Computed values

formula & space group & functional & result & experiment \\
\hline
CdNiF$_5$ & C2/c, no. 15 & r²SCAN+U shifted to the HSE06 gap & refractive index for 589 nm light polarised parallel to the c-axis 1.59; refractive index along the b axis at 589 nm 1.72; index of refraction for 589 nm light polarized perpendicular to the bc-plane 1.88 & - \\
LaAg2PuO2Se2 & P4mm & r²SCAN shifted to the HSE06 gap & ordinary-ray index of refraction at a wavelength of 589 nm 2.82; refractive index for 589 nm light polarised parallel to the c-axis 2.83 & - \\
Na$_2$Cd(SO$_4$)$_2$·4H$_2$O & P2$_1$/c, no. 14 & r²SCAN shifted to the HSE06 gap & principal refractive index at 589 nm (37° from a) 1.53; refractive index along the b axis at 589 nm 1.54; principal index of refraction at λ = 589 nm with vibration direction 46° from c 1.54 & - \\
K$_3$Ti$_2$Br$_9$ & P2$_1$, no. 4 & r²SCAN+U+rVV10 shifted to the HSE06 gap & principal index of refraction at λ = 589 nm with vibration direction 17° from c 1.93; principal refractive index at 589 nm (13° from a) 1.94; refractive index along the b axis at 589 nm 1.97 & - \\
Cs$_3$PrNd$_2$Te$_6$ & C2/m, no. 12 & r²SCAN+rVV10 shifted to the HSE06 gap & refractive index along c* at a wavelength of 589 nm 2.64; refractive index at 589 nm for light polarized along a 2.90; refractive index along the b axis at 589 nm 2.90 & - \\
Li$_4$MnRhO$_6$ & C2, no. 5 & r²SCAN+U shifted to the HSE06 gap & refractive index for 589 nm light polarised parallel to the c-axis 2.35; index of refraction for 589 nm light polarized perpendicular to the bc-plane 2.75; refractive index along the b axis at 589 nm 2.74 & - \\
Zn$_2$MnSiO$_6$ & P2$_1$, no. 4 & r²SCAN+U shifted to the HSE06 gap & principal index of refraction at λ = 589 nm with vibration direction 23° from c 2.06; principal refractive index at 589 nm (17° from a) 2.12; refractive index along the b axis at 589 nm 2.20 & - \\
NpNBr & R$\bar{3}$m, no. 166 & r²SCAN+rVV10 shifted to the HSE06 gap & ordinary-ray index of refraction at a wavelength of 589 nm 3.11; refractive index for 589 nm light polarised parallel to the c-axis 2.75 & - \\
KLuBeF6 & P21/m & r²SCAN shifted to the HSE06 gap & principal refractive index at 589 nm (50° from a) 1.45; principal index of refraction at λ = 589 nm with vibration direction 27° from c 1.45; refractive index along the b axis at 589 nm 1.46 & - \\
BiAuIn$_4$Se$_8$ & R3m, no. 160 & r²SCAN shifted to the HSE06 gap + SOC & ordinary-ray index of refraction at a wavelength of 589 nm 3.84; refractive index for 589 nm light polarised parallel to the c-axis 3.76 & - \\
CsSmMnSe3 & Cmcm & r²SCAN+rVV10 shifted to the HSE06 gap & refractive index at 589 nm for light polarized along a 2.47; refractive index along the b axis at 589 nm 2.26; refractive index for 589 nm light polarised parallel to the c-axis 2.52 & - \\
congolite (iron chlorine boracite) & - & r²SCAN+U shifted to the HSE06 gap & ordinary-ray index of refraction at a wavelength of 589 nm 1.77; refractive index for 589 nm light polarised parallel to the c-axis 1.74 & refractive index 1.755 (congolite, at 589 nm, in the basal plane), refractive index 1.731 (congolite, at 589 nm, along c) \\
Sb$_4$SiTe$_7$ & P$\bar{3}$m1, no. 164 & r²SCAN+rVV10 shifted to the HSE06 gap & ordinary-ray index of refraction at a wavelength of 589 nm 3.94; refractive index for 589 nm light polarised parallel to the c-axis 4.87 & - \\
K$_2$Zn$_2$AsP & P$\bar{6}$m2, no. 187 & r²SCAN+rVV10 shifted to the HSE06 gap & ordinary-ray index of refraction at a wavelength of 589 nm 3.49; refractive index for 589 nm light polarised parallel to the c-axis 2.35 & - \\
Cd(VO)$_2$(PO$_4$)$_2$ & P2$_1$/c, no. 14 & r²SCAN+U shifted to the HSE06 gap & principal index of refraction at λ = 589 nm with vibration direction 43° from c 1.81; principal refractive index at 589 nm (46° from a) 1.90; refractive index along the b axis at 589 nm 1.94 & - \\
RbAuTe2 & P4/mbm & r²SCAN+rVV10 shifted to the HSE06 gap & ordinary-ray index of refraction at a wavelength of 589 nm 3.36; refractive index for 589 nm light polarised parallel to the c-axis 6.77 & - \\
Cu$_2$CrS$_4$ & P$\bar{4}$2m, no. 111 & r²SCAN+rVV10 shifted to the HSE06 gap & ordinary-ray index of refraction at a wavelength of 589 nm 4.27; refractive index for 589 nm light polarised parallel to the c-axis 3.13 & - \\
silver diphosphide & P2$_1$/c, no. 14 & r²SCAN shifted to the HSE06 gap & principal index of refraction at λ = 589 nm with vibration direction 20° from c 4.12; principal refractive index at 589 nm (44° from a) 4.21; refractive index along the b axis at 589 nm 4.24 & - \\
Rb$_3$Sr$_2$BiO$_6$ & C2/m, no. 12 & r²SCAN shifted to the HSE06 gap & refractive index along c* at a wavelength of 589 nm 1.90; refractive index at 589 nm for light polarized along a 1.95; refractive index along the b axis at 589 nm 1.95 & - \\
K$_3$Cu$_3$Ta$_2$S$_8$ & C2/c, no. 15 & r²SCAN+rVV10 shifted to the HSE06 gap & refractive index at 589 nm approximately along c* 2.22; principal refractive index at 589 nm (7° from a) 2.36; refractive index along the b axis at 589 nm 2.46 & - \\
Rb3Ag2HAs4O14 & P-1 & r²SCAN shifted to the HSE06 gap & n (λ = 589 nm, E at 47° to b) 1.68; principal index of refraction at λ = 589 nm with vibration direction 33° from c 1.83; refractive index at 589 nm for light polarized along a 3.10 & - \\
C$_5$H$_3$CoN$_8$NaO$_2$ & C2/c, no. 15 & r²SCAN+rVV10 shifted to the HSE06 gap & refractive index for 589 nm light polarised parallel to the c-axis 1.60; index of refraction for 589 nm light polarized perpendicular to the bc-plane 1.94; refractive index along the b axis at 589 nm 2.05 & - \\
K2TiBr2Cl4 & I4/mmm & r²SCAN+rVV10 shifted to the HSE06 gap & ordinary-ray index of refraction at a wavelength of 589 nm 2.05; refractive index for 589 nm light polarised parallel to the c-axis 2.13 & - \\
SrGaSbO & P6$_3$mc, no. 186 & r²SCAN shifted to the HSE06 gap & ordinary-ray index of refraction at a wavelength of 589 nm 4.03; refractive index for 589 nm light polarised parallel to the c-axis 2.52 & - \\
selenium & P3$_2$21, no. 154 & r²SCAN+rVV10 shifted to the HSE06 gap & ordinary-ray index of refraction at a wavelength of 589 nm 3.00; refractive index for 589 nm light polarised parallel to the c-axis 3.95 & Se (trigonal, P3121): refractive index 2.79 (single crystal, at 1060 nm, in the basal plane, 296 K); Se (trigonal, class 32, P3121): refractive index 3.41 (single crystal, at 10600 nm, along c) \\
SrAl$_2$SiS$_6$ & C2/c, no. 15 & r²SCAN+rVV10 shifted to the HSE06 gap & refractive index along the b axis at 589 nm 2.11; refractive index at 589 nm approximately along c* 2.16; principal refractive index at 589 nm (5° from a) 2.18 & - \\
Tl$_2$PuO$_2$Cl$_4$ & C2/m, no. 12 & r²SCAN+rVV10 shifted to the HSE06 gap & principal refractive index at 589 nm (37° from a) 2.12; refractive index along the b axis at 589 nm 2.24; principal index of refraction at λ = 589 nm with vibration direction 31° from c 2.26 & - \\
KTaOBr$_4$ & C2, no. 5 & r²SCAN+rVV10 shifted to the HSE06 gap & refractive index along the b axis at 589 nm 2.06; principal index of refraction at λ = 589 nm with vibration direction 27° from c 2.23; principal refractive index at 589 nm (10° from a) 2.26 & - \\
KBiCu$_2$Cl$_6$ & R$\bar{3}$, no. 148 & r²SCAN shifted to the HSE06 gap + SOC & ordinary-ray index of refraction at a wavelength of 589 nm 2.27; refractive index for 589 nm light polarised parallel to the c-axis 1.94 & - \\
C6H4Cu2N4S2 & P21/c & r²SCAN+rVV10 shifted to the HSE06 gap & refractive index for 589 nm light polarised parallel to the c-axis 2.12; refractive index along the b axis at 589 nm 2.27; index of refraction for 589 nm light polarized perpendicular to the bc-plane 2.51 & - \\
Na$_2$Ni$_2$ZrS$_4$ & P$\bar{1}$, no. 2 & r²SCAN shifted to the HSE06 gap & principal index of refraction at λ = 589 nm with vibration direction 43° from c 2.66; principal refractive index at 589 nm (32° from a) 2.83; n (λ = 589 nm, E at 38° to b) 3.75 & - \\
SnSbAsSe & R3m & r²SCAN+rVV10 shifted to the HSE06 gap & ordinary-ray index of refraction at a wavelength of 589 nm 3.66; refractive index for 589 nm light polarised parallel to the c-axis 2.98 & - \\